Formula, Symmetry, Method, Remark, Elastic Debye temperature [K]
CuAgB2Se4, I-4, PBEsol, -, 314.3
TiIr2Ga, I4/mmm, PBEsol, -, 381.4
Ca3Bi3As2PSeS2, P1, HSE06, -, 271.0
NiPdTl12, I4/mmm, MACE-MPA-0 (machine-learned potential), -, 82.78
Cs5HBr4, I4/mmm, PBEsol, -, 116.9
InPd4Sb3, Imm2, PBEsol, -, 225.0
La2FeCoCGe2, Cm, PBEsol, -, 327.4
ScRh6Ga5, Cmmm, PBEsol, -, 382.6
AlGa5P2As4, C2/m, PBEsol, -, 278.3
ordered Mg0.75Cd0.25S, P-43m, PBEsol+D3(BJ), -, 278.8
MoRuGe, P-6m2, PBEsol, -, 429.7
In3P2As, Cc, MACE-MPA-0 (machine-learned potential), -, 257.1
Ca4SbTe2Br, Cccm, PET-MAD-S 1.6+D3(BJ) (machine-learned potential), -, 264.5
BaAlAs2O8, P-3m1, PBEsol, -, 357.6
TaTiMoAl8Ni, P3m1, EAM (force field), doubtful: it relaxed to a cell whose proportions differ from the given one's by over 8%, 319.8
Sb3As5Te6, Pm, MACE-MPA-0 (machine-learned potential), -, 178.6